Simulation summary

## cubic columbium carbide
RPBE + Boltzmann transport results
remark: the same calculation in r2SCAN missed its lab check
intrinsic (phonon-limited) resistivity ρ at 295 K: 22.5 μΩ-cm
intrinsic (phonon-limited) resistivity ρ at 373 K: 29.6 μΩ-cm

## MgCu2-type Al₂La
r2SCAN + Boltzmann transport results
remark: this method missed its lab check
intrinsic (phonon-limited) resistivity ρ at 295 K: 51.3 μΩ-cm
intrinsic (phonon-limited) resistivity ρ at 373 K: 65.9 μΩ-cm